When a pair of neutral Ar and Cd atoms in vacuum (for the lowest-energy unrestricted determinant found) is calculated with scalar-relativistic r2SCAN, the ⟨S²⟩ at 0.25 Å is 0.00, the ⟨S²⟩ at 0.3 Å is 0.00, the ⟨S²⟩ at 0.35 Å is 2.01, the ⟨S²⟩ at 0.4 Å is 1.00, the ⟨S²⟩ at 0.5 Å is 2.01 and the ⟨S²⟩ at 0.6 Å is 2.00. We ran scalar-relativistic r2SCAN on a pair of neutral He and Y atoms in vacuum (for the lowest-energy unrestricted determinant found) and found that its ⟨S²⟩ at 2.2 Å is 1.25, its ⟨S²⟩ at 2.4 Å is 1.25, its ⟨S²⟩ at 2.6 Å is 1.24, its ⟨S²⟩ at 2.8 Å is 1.23, its ⟨S²⟩ at 3 Å is 1.22 and its ⟨S²⟩ at 3.25 Å is 1.21. When an isolated pair of neutral Si and Nb atoms (lowest electronic state found, spin-unrestricted) is calculated with scalar-relativistic r2SCAN, the ⟨S²⟩ at 0.2 Å is 0.75, the ⟨S²⟩ at 0.25 Å is 0.75, the ⟨S²⟩ at 0.3 Å is 0.75, the ⟨S²⟩ at 0.35 Å is 0.75, the ⟨S²⟩ at 0.4 Å is 0.75 and the ⟨S²⟩ at 0.45 Å is 0.75. When a pair of neutral Sr and Hg atoms in vacuum (for the lowest-energy unrestricted determinant found) is calculated with scalar-relativistic r2SCAN, the ⟨S²⟩ at 0.8 Å is 2.03, the ⟨S²⟩ at 0.9 Å is 2.02, the ⟨S²⟩ at 1 Å is 2.02, the ⟨S²⟩ at 1.1 Å is 2.02, the ⟨S²⟩ at 1.2 Å is 2.01 and the ⟨S²⟩ at 1.3 Å is 2.01. When an isolated pair of neutral Rb and Pd atoms (lowest electronic state found, spin-unrestricted) is calculated with scalar-relativistic r2SCAN, the ⟨S²⟩ at 1.3 Å is 0.75, the ⟨S²⟩ at 1.4 Å is 0.75, the ⟨S²⟩ at 1.5 Å is 0.75, the ⟨S²⟩ at 1.6 Å is 0.75, the ⟨S²⟩ at 1.8 Å is 0.75 and the ⟨S²⟩ at 2 Å is 0.75. We ran scalar-relativistic r2SCAN on a pair of neutral He and B atoms in vacuum (for the lowest-energy unrestricted determinant found) and found that its ⟨S²⟩ at 0.6 Å is 3.75, its ⟨S²⟩ at 0.7 Å is 3.75, its ⟨S²⟩ at 0.8 Å is 3.75, its ⟨S²⟩ at 0.9 Å is 3.75, its ⟨S²⟩ at 1 Å is 0.76 and its ⟨S²⟩ at 1.1 Å is 0.76. When a pair of neutral Ti and Fe atoms in vacuum (for the lowest-energy unrestricted determinant found) is calculated with scalar-relativistic r2SCAN, the ⟨S²⟩ at 0.2 Å is 6.02, the ⟨S²⟩ at 0.25 Å is 0.00, the ⟨S²⟩ at 0.3 Å is 0.00, the ⟨S²⟩ at 0.35 Å is 0.00, the ⟨S²⟩ at 0.4 Å is 2.01 and the ⟨S²⟩ at 0.45 Å is 2.04. We ran scalar-relativistic r2SCAN on an isolated pair of neutral Kr and Rb atoms (lowest electronic state found, spin-unrestricted) and found that its ⟨S²⟩ at 0.3 Å is 0.76, its ⟨S²⟩ at 0.35 Å is 0.78, its ⟨S²⟩ at 0.4 Å is 0.75, its ⟨S²⟩ at 0.45 Å is 0.75, its ⟨S²⟩ at 0.5 Å is 0.75 and its ⟨S²⟩ at 0.6 Å is 0.75. When a pair of neutral Co and Sr atoms in vacuum (for the lowest-energy unrestricted determinant found) is calculated with scalar-relativistic r2SCAN, the ⟨S²⟩ at 0.6 Å is 0.97, the ⟨S²⟩ at 0.7 Å is 0.78, the ⟨S²⟩ at 0.8 Å is 0.76, the ⟨S²⟩ at 0.9 Å is 0.75, the ⟨S²⟩ at 1 Å is 0.75 and the ⟨S²⟩ at 1.1 Å is 0.75. When a pair of neutral H and Ga atoms in vacuum (for the lowest-energy unrestricted determinant found) is calculated with scalar-relativistic r2SCAN, the ⟨S²⟩ at 0.25 Å is 2.00, the ⟨S²⟩ at 0.3 Å is 2.00, the ⟨S²⟩ at 0.35 Å is 2.00, the ⟨S²⟩ at 0.4 Å is 2.00, the ⟨S²⟩ at 0.45 Å is 2.00 and the ⟨S²⟩ at 0.5 Å is 2.00. We ran scalar-relativistic r2SCAN on a pair of neutral Ne and Ti atoms in vacuum (for the lowest-energy unrestricted determinant found) and found that its ⟨S²⟩ at 0.4 Å is 0.00, its ⟨S²⟩ at 0.45 Å is 0.68, its ⟨S²⟩ at 0.5 Å is 2.00, its ⟨S²⟩ at 0.6 Å is 2.00, its ⟨S²⟩ at 0.7 Å is 2.00 and its ⟨S²⟩ at 0.8 Å is 2.11. When a pair of neutral Cr and Bi atoms in vacuum (for the lowest-energy unrestricted determinant found) is calculated with scalar-relativistic r2SCAN, the ⟨S²⟩ at 2.2 Å is 5.05 and the ⟨S²⟩ at 2.4 Å is 5.34. When a pair of neutral Li and Ta atoms in vacuum (for the lowest-energy unrestricted determinant found) is calculated with scalar-relativistic r2SCAN, the ⟨S²⟩ at 0.9 Å is 0.00, the ⟨S²⟩ at 1 Å is 0.00, the ⟨S²⟩ at 1.1 Å is 0.00, the ⟨S²⟩ at 1.2 Å is 0.00, the ⟨S²⟩ at 1.3 Å is 0.00 and the ⟨S²⟩ at 1.4 Å is 0.00. We ran scalar-relativistic r2SCAN on a pair of neutral H and Ar atoms in vacuum (for the lowest-energy unrestricted determinant found) and found that its ⟨S²⟩ at 0.6 Å is 0.75, its ⟨S²⟩ at 0.7 Å is 0.75, its ⟨S²⟩ at 0.8 Å is 0.75, its ⟨S²⟩ at 0.9 Å is 0.75, its ⟨S²⟩ at 1 Å is 0.75 and its ⟨S²⟩ at 1.1 Å is 0.75. We ran scalar-relativistic r2SCAN on a pair of neutral Kr and Bi atoms in vacuum (for the lowest-energy unrestricted determinant found) and found that its ⟨S²⟩ at 0.35 Å is 3.76, its ⟨S²⟩ at 0.4 Å is 0.78, its ⟨S²⟩ at 0.45 Å is 8.76, its ⟨S²⟩ at 0.5 Å is 8.76, its ⟨S²⟩ at 0.6 Å is 8.76 and its ⟨S²⟩ at 0.7 Å is 0.78. When a pair of neutral Br and Pd atoms in vacuum (for the lowest-energy unrestricted determinant found) is calculated with scalar-relativistic r2SCAN, the ⟨S²⟩ at 2.2 Å is 0.75. We ran scalar-relativistic r2SCAN on a pair of neutral Fe and Ag atoms in vacuum (for the lowest-energy unrestricted determinant found) and found that its ⟨S²⟩ at 1.3 Å is 3.76, its ⟨S²⟩ at 1.4 Å is 3.76, its ⟨S²⟩ at 1.5 Å is 8.78, its ⟨S²⟩ at 1.6 Å is 8.78, its ⟨S²⟩ at 1.8 Å is 8.78 and its ⟨S²⟩ at 2 Å is 4.05. When a pair of neutral Ru and Pt atoms in vacuum (for the lowest-energy unrestricted determinant found) is calculated with scalar-relativistic r2SCAN, the ⟨S²⟩ at 0.4 Å is 6.03, the ⟨S²⟩ at 0.45 Å is 2.62, the ⟨S²⟩ at 0.5 Å is 2.02, the ⟨S²⟩ at 0.6 Å is 6.00, the ⟨S²⟩ at 0.7 Å is 2.36 and the ⟨S²⟩ at 0.8 Å is 2.07. When a pair of neutral Al and Au atoms in vacuum (for the lowest-energy unrestricted determinant found) is calculated with scalar-relativistic r2SCAN, the ⟨S²⟩ at 2 Å is 0.00. We ran scalar-relativistic r2SCAN on an isolated pair of neutral Be and S atoms (lowest electronic state found, spin-unrestricted) and found that its ⟨S²⟩ at 0.3 Å is 0.00, its ⟨S²⟩ at 0.35 Å is 0.00, its ⟨S²⟩ at 0.4 Å is 0.00, its ⟨S²⟩ at 0.45 Å is 0.00, its ⟨S²⟩ at 0.5 Å is 0.00 and its ⟨S²⟩ at 0.6 Å is 0.00. We ran scalar-relativistic r2SCAN on a pair of neutral Si and Ag atoms in vacuum (for the lowest-energy unrestricted determinant found) and found that its ⟨S²⟩ at 1.8 Å is 0.76, its ⟨S²⟩ at 2 Å is 0.76 and its ⟨S²⟩ at 2.2 Å is 0.76. When an isolated pair of neutral He and Tl atoms (lowest electronic state found, spin-unrestricted) is calculated with scalar-relativistic r2SCAN, the ⟨S²⟩ at 1.4 Å is 0.75, the ⟨S²⟩ at 1.5 Å is 0.75, the ⟨S²⟩ at 1.6 Å is 0.75, the ⟨S²⟩ at 1.8 Å is 0.75, the ⟨S²⟩ at 2 Å is 0.75 and the ⟨S²⟩ at 2.2 Å is 0.75. We ran scalar-relativistic r2SCAN on an isolated pair of neutral Si and Sn atoms (lowest electronic state found, spin-unrestricted) (remark: the basis may hold a barely bound electron too tightly) and found that its ⟨S²⟩ at 0.45 Å is 2.00. When a pair of neutral Li and I atoms in vacuum (for the lowest-energy unrestricted determinant found) is calculated with scalar-relativistic r2SCAN, the ⟨S²⟩ at 0.35 Å is 0.00, the ⟨S²⟩ at 0.4 Å is 0.00, the ⟨S²⟩ at 0.45 Å is 0.00, the ⟨S²⟩ at 0.5 Å is 0.00, the ⟨S²⟩ at 0.6 Å is 0.00 and the ⟨S²⟩ at 0.7 Å is 0.00. When an isolated pair of neutral Sr and Te atoms (lowest electronic state found, spin-unrestricted) is calculated with scalar-relativistic r2SCAN, the ⟨S²⟩ at 1.3 Å is 2.00, the ⟨S²⟩ at 1.4 Å is 2.00, the ⟨S²⟩ at 1.5 Å is 0.00, the ⟨S²⟩ at 1.6 Å is 0.06, the ⟨S²⟩ at 1.8 Å is 0.13 and the ⟨S²⟩ at 2 Å is 0.00. When an isolated pair of neutral Be and K atoms (lowest electronic state found, spin-unrestricted) is calculated with scalar-relativistic r2SCAN, the ⟨S²⟩ at 0.3 Å is 3.75, the ⟨S²⟩ at 0.35 Å is 3.75, the ⟨S²⟩ at 0.4 Å is 3.75, the ⟨S²⟩ at 0.45 Å is 3.75, the ⟨S²⟩ at 0.5 Å is 3.75 and the ⟨S²⟩ at 0.6 Å is 3.75. We ran scalar-relativistic r2SCAN on a pair of neutral Sc and Ir atoms in vacuum (for the lowest-energy unrestricted determinant found) and found that its ⟨S²⟩ at 0.7 Å is 0.00, its ⟨S²⟩ at 0.8 Å is 0.00, its ⟨S²⟩ at 0.9 Å is 0.00, its ⟨S²⟩ at 1 Å is 0.00, its ⟨S²⟩ at 1.1 Å is 0.00 and its ⟨S²⟩ at 1.2 Å is 0.00. We ran scalar-relativistic r2SCAN on a pair of neutral Se and Mo atoms in vacuum (for the lowest-energy unrestricted determinant found) and found that its ⟨S²⟩ at 0.7 Å is 0.00, its ⟨S²⟩ at 0.8 Å is 0.00, its ⟨S²⟩ at 0.9 Å is 0.00, its ⟨S²⟩ at 1 Å is 0.00, its ⟨S²⟩ at 1.1 Å is 0.00 and its ⟨S²⟩ at 1.2 Å is 0.41. We ran scalar-relativistic r2SCAN on an isolated pair of neutral Mg and Sr atoms (lowest electronic state found, spin-unrestricted) and found that its ⟨S²⟩ at 3 Å is 0.05, its ⟨S²⟩ at 3.25 Å is 0.00, its ⟨S²⟩ at 3.5 Å is 0.00 and its ⟨S²⟩ at 3.75 Å is 0.00. When an isolated pair of neutral Li and Mo atoms (lowest electronic state found, spin-unrestricted) is calculated with scalar-relativistic r2SCAN, the ⟨S²⟩ at 2.4 Å is 8.98. When a pair of neutral Na and Ge atoms in vacuum (for the lowest-energy unrestricted determinant found) is calculated with scalar-relativistic r2SCAN, the ⟨S²⟩ at 0.15 Å is 0.75, the ⟨S²⟩ at 0.2 Å is 0.75, the ⟨S²⟩ at 0.25 Å is 0.76, the ⟨S²⟩ at 0.3 Å is 0.76, the ⟨S²⟩ at 0.35 Å is 0.75 and the ⟨S²⟩ at 0.4 Å is 0.75. We ran scalar-relativistic r2SCAN on an isolated pair of neutral Mg atoms (lowest electronic state found, spin-unrestricted) and found that its ⟨S²⟩ at 2.4 Å is 0.00, its ⟨S²⟩ at 2.6 Å is 0.00, its ⟨S²⟩ at 2.8 Å is 0.00, its ⟨S²⟩ at 3 Å is 0.00 and its ⟨S²⟩ at 3.25 Å is 0.00.